Computed values

Calculations on AgBiP2S6 (P-1) with hybrid DFT (HSE06) yield a clamped-ion dielectric permittivity ε(∞) of 7.11, a RI of 2.67, a birefringence magnitude of 0.355, a reflectance R (hν < E_g) of 0.207 and an electronic polarisability of 35.1 Å³ per formula unit.

With r2SCAN+U, we obtain for double perovskite Sr2MnMoO6 (P2_1/c) a per-axis rms displacement of Sr atoms from equilibrium at 298 K of 0.092 angstrom, a per-axis rms displacement of Mn atoms from equilibrium at 298 K of 0.075 angstrom, a per-axis rms displacement of Mo atoms from equilibrium at 298 K of 0.063 angstrom and a per-axis rms displacement of O atoms from equilibrium at 298 K of 0.096 angstrom.

With r2SCAN + SOC, we obtain for holes in LuMoO4Cl (P-1) a Seebeck coefficient α for a doping density of 1e+18/cm³ at 600 K of 751 uV/K, a Seebeck coefficient α for a doping density of 1e+19/cm³ at 600 K of 553 uV/K, a Seebeck coefficient α for a doping density of 1e+20/cm³ at 600 K of 354 uV/K and a Seebeck coefficient α for a doping density of 1e+21/cm³ at 600 K of 148 uV/K.

With DFT (r2SCAN), we obtain for Cu2HfIn (Fm-3m) a phonon cutoff energy of 24 meV.